formula, space group, system, method, remark, result
"H-saturated Si(100)-2×1 (two H per dimer, one on each Si)", -, "band of the C-C stretch of CH bonded to two C (mixed with the bend of CH bonded to two C; the 2nd highest in wavenumber of 3 such; one mode per cell) at the reacting site after the step Si-H* + CoCp2 → Si-C5H5* + CoH(C5H5), 1.2 nm² surface cell", PBEsol, the product may have lower forms, harmonic wavenumber 1446 cm-1
ZrCp2Cl2 adsorbed on Si-terminated ZrSi2(021) (axes c < a < b), -, -, rev-vdW-DF2, -, shortest bond from adsorbate Zr to surface Si 3.06 Å; shortest bond from adsorbate Cl to surface Zr 2.71 Å; longest Zr-C bond length within the adsorbate 2.59 Å; longest C-C bond length within the adsorbate 1.43 Å; longest Zr-Cl bond length within the adsorbate 2.60 Å
non-crystalline Ga-Zn oxide of metal composition Ga:Zn = 1:1, -, "O atom (bonded to 1 Ga and 3 Zn; 2.93 Å from the defect) at an O vacancy holding one H (charge +1; as H on metal; the missing O was bonded to 1 Ga and 3 Zn; nearest metals Ga at 1.9 Å, Zn at 2.1 Å, Zn at 2.7 Å, Ga at 2.8 Å and Zn at 3.1 Å)", r2SCAN, such values missed their lab check; a learned potential made the glass, quadrupole coupling C_Q of ¹⁷O 3.45 MHz; field-gradient asymmetry η 0.64
a-InGaZnO4 cooled at a rate of 3 × 10¹² K/s, -, "In atom (neighbours O at 2.06, 2.08, 2.14, 2.22 and 2.34 Å; nearest metal Ga at 3.03 Å; 4.93 Å from the defect) at an O vacancy holding one H (charge 0; as H on metal; the missing O was bonded to 2 In and 1 Zn; nearest metals In at 1.9 Å, In at 2.1 Å, Zn at 2.1 Å, Ga at 3.3 Å and Zn at 3.4 Å)", HSE06 on r²SCAN geometries, a learned potential made the glass; it may ionize in a larger cell; this form is never the stable one in HSE06, net s spin on the atom (in its PAW sphere) 0.005 electrons; net p spin on the atom (in its PAW sphere) 0.001 electrons; net d spin on the atom (in its PAW sphere) 0.000 electrons
non-crystalline In-Zn oxide of metal composition In:Zn = 1:5, -, "O atom (neighbours Zn at 1.98 Å (which has 4 O), Zn at 1.98 Å (5 O), Zn at 2.10 Å (4 O), In at 2.22 Å (5 O)), quenched structure 1, no defects, broadening of 1 eV, energy axis shifted so the ZnO peak matches experiment", r²SCAN with a full core hole, not checked against measurements; a learned potential made the glass, peak cross-section of the O K-edge absorption (1st of 3 peaks) 1.13 Mb; peak cross-section of the O K-edge absorption (2nd of 3 peaks) 0.52 Mb; peak cross-section of the O K-edge absorption (3rd of 3 peaks) 0.55 Mb
cubic Y2O3, Ia-3, "Cu on Y's site, on the Y site with 6 O neighbours at a mean 2.28 Å, net spin 1 μB at charge -1 and 0 μB at charge -2", r2SCAN, it has rearranged away from the named sites; this method missed its lab check, transition level above valence band (-1/-2) 2.68 eV; transition level below conduction band (-1/-2) 1.99 eV
Al_5 on single-layer MoTe2, -, "most stable structure located, not reacted with the substrate", PBEsol, the same calculation in r2SCAN+rVV10 missed its lab check; the program warned about an electronic state, binding energy per atom against isolated adatoms (positive if bound) 0.79 eV; energy to detach one atom as an isolated adatom 1.07 eV; energy per atom relative to the bulk metal 1.45 eV; binding energy per atom against free atoms (positive if bound) 2.36 eV; energy to split into adsorbed clusters of 3 and 2 atoms 2.17 eV
H loss from SiH4* to give SiH3* and H* on the Si-terminated (112) facet of tetragonal-phase MoSi2 already carrying 9.7 F adatoms per nm², -, supercell area of 1.24 nm², RPBE//rev-vdW-DF2, "the surface itself rearranges; the barrier may be too high, as the path starts above the reactants' lowest state; the layer rearranges into a higher form than its reference, and a lower one may exist; may include a further rebuilding of the surface; the reactant is unbound in this method, so this means little", activation barrier from the adsorbed reactant 1.35 eV